1. Ge (germanium) (space group Fd3̄m, cubic), Ge-site V at the (111) ISF, charge q = +1, vs. the same site in the bulk crystal: PBEsol on rescaled r2SCAN geometries (VASP) (remark: not checked against measurements; the charge may not stay on the guest) site energy (0.4 Å from the fault's middle, in hexagonal stacking) -0.029 eV, site energy (2.9 Å from the fault's middle, in hexagonal stacking) -0.012 eV, site energy (3.7 Å from the fault's middle, in cubic stacking) -0.037 eV
2. SiC (silicon carbide) (space group P6₃mc, hexagonal), He interstitial at SF(4,1) on (0001), 4H, Zhdanov indices toward the Si-face, defect charge 0, vs. its minimum-energy bulk position: r2SCAN (VASP) (remark: not checked against measurements) site energy (9.1 Å from the fault's middle towards the anion face, beside 4 Si) 0.596 eV
3. GaAs (gallium arsenide) (space group F4̄3m, cubic), interstitial copper atom at an extrinsic-type stacking fault lying in the (111) plane, +1 charge state, referenced to its preferred bulk site on the energetically favored side of the polar fault: r2SCAN (VASP) (remark: not checked against measurements; uncertain by about 0.005 eV from the potential step across the fault) site energy (4.8 Å from the fault's middle towards the cation face, beside 3 As and 3 Ga) -0.049 eV, site energy (5.1 Å from the fault's middle towards the anion face, beside 3 As and 3 Ga) -0.016 eV, site energy (9.9 Å from the fault's middle towards the cation face, beside 3 As and 3 Ga) 0.008 eV, site energy (10.3 Å from the fault's middle towards the anion face, beside 4 Ga) 0.230 eV